K2CdSiTe4 (I-42m), I-42m order with 33% unlike pairs | PET-MAD-S 1.6 (machine-learned potential) | energy relative to the I-42m ordering with 100% unlike pairs: 75.28 meV/atom